First-principles data

| Crystal | Functional | Shortest interatomic distance across the interface [Å] | Interfacial dipole energy [eV] |
|---|---|---|---|
| P6₃/mmc Zn(0001)/F4̄3m AlAs(110) | r2SCAN+rVV10 | 2.50 | -0.317 |
| Fm3̄m Pt(100)/R3̄m CuInO₂(112̄0) | r2SCAN+rVV10 | 2.11 | 1.52 |
| P6₃/mmc Ru(0001)/P6₃/mmc Sc₂O₂S(0001) | r2SCAN+rVV10 | 2.18 | 1.22 |
| I41/amd YSi2(001) on F-43m ZnTe(100) | r2SCAN+rVV10 | 2.45 | -0.103 |
| P6₃/mcm Ta₅N₆(0001)/R3̄m Sb₂Te₃(0001) | r2SCAN+rVV10 | 2.78 | -0.194 |
| Fm-3m Ca(110) on Fd-3m CoAl2O4(110) | r2SCAN+rVV10 | 2.24 | -0.919 |
| Fm-3m Cu(110) on R3m CsGeI3(11-20) | r2SCAN+rVV10 | 2.47 | -1.00 |
| P6₃/mmc Ti₂AlN(0001)/F4̄3m InAs(111)A | r2SCAN+rVV10 | 2.59 | 0.762 |
| Fm3̄m Au(111)/R3̄ TiNb₃O₆(101̄1) | r2SCAN+rVV10 | 2.18 | 0.647 |
| Fm3̄m Al(111)/Fm3̄m Ar(111) | r2SCAN+rVV10 | 3.95 | 0.144 |
| Pnma TiSi(001)/R3̄m LaCuO₂(112̄0), fit 3 | r2SCAN+rVV10 | 1.93 | 1.76 |
| Im3̄m Li(110)/R3̄m Bi₂Te₃(0001) | r2SCAN+rVV10 | 2.64 | -1.18 |
| P3̄m1 SiTe₂(0001)/P4̄m2 AlGaAs₂(112) [zincblende (110)], fit 3 | r2SCAN+rVV10 | 2.61 | 0.414 |
| Fm3̄m VH₂(111)/Ima2 Ca₂Al₂O₅(010) | r2SCAN+rVV10 | 1.92 | 0.726 |
| P6/mmm LaGa₂(0001)/P6₃mc CdSe(101̄0) | r2SCAN+rVV10 | 3.02 | -0.975 |
| Fm3̄m Au(110)/R3̄m CdCN₂(011̄2) | r2SCAN+rVV10 | 2.38 | 0.768 |